Calculated properties

Crystal & Space group & System & Functional & Remark & Result \\
\hline
monoclinic ZrO$_2$ & - & Sr$_\text{Zr}$-H$_\text{i}$ pair, most stable geometry for each charge state & hybrid DFT (HSE06) & the pair may not be bound; not checked against measurements & lowest eigenvalue of the elastic dipole tensor in charge state -3, with the Fermi level at the VBM (positive for lattice expansion) 12.0 eV; P$_2$ (principal elastic dipole components ordered P$_1$ ≤ P$_2$ ≤ P$_3$, positive = expansive), q = -3, E$_F$ = E$_{VBM}$ 18.5 eV; most positive principal value of the elastic dipole tensor for charge state -3, Fermi level pinned at the VBM (positive for an expansive defect) 28.6 eV \\
cubic copper oxide Cu$_2$O & Pn$\bar{3}$m, No. 224 & Na$_\text{Cu}$-H$_\text{i}$ pair, most stable geometry for each charge state & hybrid DFT (HSE06) & not checked against measurements & lowest eigenvalue of the elastic dipole tensor in charge state +1, with the Fermi level at the VBM (positive for lattice expansion) 6.5 eV; P$_2$ (principal elastic dipole components ordered P$_1$ ≤ P$_2$ ≤ P$_3$, positive = expansive), q = +1, E$_F$ = E$_{VBM}$ 7.1 eV; most positive principal value of the elastic dipole tensor for charge state +1, Fermi level pinned at the VBM (positive for an expansive defect) 10.1 eV \\
rutile GeO$_2$ & P4$_2$/mnm, No. 136 & vanadium interstitial defect, ground-state configuration along the migration path & DFT (PBEsol) & the supercell may bias an open shell's anisotropy; not checked against measurements & lowest eigenvalue of the elastic dipole tensor in charge state +3, with the Fermi level at the VBM (positive for lattice expansion) 14.7 eV; P$_2$ (principal elastic dipole components ordered P$_1$ ≤ P$_2$ ≤ P$_3$, positive = expansive), q = +3, E$_F$ = E$_{VBM}$ 22.1 eV; most positive principal value of the elastic dipole tensor for charge state +3, Fermi level pinned at the VBM (positive for an expansive defect) 37.0 eV \\
aluminum nitride AlN & - & B$_\text{Al}$-Hf$_\text{Al}$ pair, most stable geometry for each charge state & DD-r²SCAN & the spin is unsure; not checked against measurements & lowest eigenvalue of the elastic dipole tensor in charge state -1, with the Fermi level at the VBM (positive for lattice expansion) -3.4 eV; P$_2$ (principal elastic dipole components ordered P$_1$ ≤ P$_2$ ≤ P$_3$, positive = expansive), q = -1, E$_F$ = E$_{VBM}$ 9.0 eV; most positive principal value of the elastic dipole tensor for charge state -1, Fermi level pinned at the VBM (positive for an expansive defect) 19.9 eV \\